Calculated properties

Within PBEsol, hexagonal Hg3PdGa2Al3 in P-62m is found to have a wavenumber of the lowest-lying optical phonon at the Brillouin zone centre (negative if imaginary) of 37.45 1/cm.
SrGa2P2 in P63/mmc was studied in r2SCAN, where its compression modulus equals 68 GPa.
tetragonal Cr2Rh3 in I4/mmm was studied in PBEsol, where its ρ_calc equals 10.35 g/cm^3, its mean NN distance equals 2.501 Å, its lattice constant a equals 3.057 Å, its c-axis length equals 14.17 Å and its average Cr-site bond length (14 nearest neighbors) equals 2.749 Å.
Sn2TiSe6 in P-31m was studied in SCAN+rVV10, where its formation energy from the elements equals -0.6 eV per atom.